Compound	Symmetry	System	Theory	Remark	Formation energy [eV]
awaruite (FeNi3)	-	neutral vacant Fe site, 32-atom simulation cell, Fe-rich chemical potentials	LDA	-	1.7
OsPtO4	Cmmm	neutral O interstitial, 24-atom cell, from the pure elements	PBE	-	2.6
TaNbSSe3	P3m1	neutral S vacancy, 24-atom cell, from the pure elements	LDA	doubtful: it includes the strain energy of another functional's geometry	2.9
Cu2ZrHfSi4	P4mm	neutral Si-on-Cu antisite, 32-atom supercell, elemental reference states	PET-OMat-S (machine-learned potential)	-	0.5
W2MoReS8	-	neutral vacant S site (next to 1 Mo, 1 Re and 1 W) in a sheet, 36-atom supercell, elemental reference states	PBEsol	-	1.4
ordered Ta0.75Nb0.25	Fm-3m	neutral vacant Ta site (next to 4 Nb and 4 Ta), 32-atom simulation cell, Ta-rich chemical potentials	PET-OMat-S (machine-learned potential)	-	2.5
PtPdTe2Se2	P3m1	neutral vacant Se site (next to 3 Pt), 24-atom supercell, elemental reference states	PBEsol	-	1.8
γ-CuI	F-43m	neutral Cu vacancy, 32-atom cell, Cu-rich	LDA	-	-0.6